RhCuAl2 in #99, -2% biaxial strain in the (001) plane by DFT (r2SCAN) -> calculated band-gap energy 0.00 eV
Mo2S3Te, 2D slab, +3% biaxial strain in its plane by DFT (PBE) -> calculated band-gap energy 0.91 eV
B2PN, 2D slab, +1.5% biaxial strain in its plane by DFT (PBEsol) -> calculated band-gap energy 1.74 eV
manganese niobate (MnNb2O6) in #136, on the lattice of MgNb2O6 by hybrid DFT (HSE06) -> calculated band-gap energy 1.75 eV
CdSnSb2 in I-42d, -1.5% biaxial strain in the (001) plane by DFT (r2SCAN) -> calculated band-gap energy 0.00 eV
K2TaNbO6 in #160 by HSE06@PBE -> calculated band-gap energy 4.08 eV; vs expt.: KTa0.5Nb0.5O3 (alloy): band gap 3.6 eV
aluminum nitride (AlN) in #194, at 1.5 GPa by GW (G0W0@PBEsol) -> calculated band-gap energy 3.23 eV; vs expt.: AlN (wurtzite, P63mc) at ambient pressure: band gap 6.02 eV (298 K)
SnSi7 in #6, -1.5% biaxial strain in the (001) plane, other dimensions held by DFT (PBE) (remark: doubtful: the gap is so narrow that the bands may be crossed or inverted) -> calculated band-gap energy 0.12 eV
GeAs2S4 in #62 by DFT (PBEsol) -> calculated band-gap energy 0.70 eV
CaCdCo4O8 in #216, at 20 GPa by hybrid DFT (HSE06) -> calculated band-gap energy 3.85 eV
Ge3Si3N8 in #6, +1% biaxial strain in the (100) plane by PW91 -> calculated band-gap energy 2.88 eV
Ta3Mo4 in #12 by DFT (PBEsol) -> calculated band-gap energy 0.00 eV
TiMoN2 in #12, +1.6% biaxial strain in the (100) plane by DFT (PBEsol) -> calculated band-gap energy 0.00 eV
Cs2PtC2 in #164 by DFT (PBE) -> calculated band-gap energy 1.21 eV
Ge2SbInTe5 in #156 by DFT-LDA -> calculated band-gap energy 0.00 eV
SnBiSbSe4 in #160 by hybrid DFT (HSE06) -> calculated band-gap energy 0.41 eV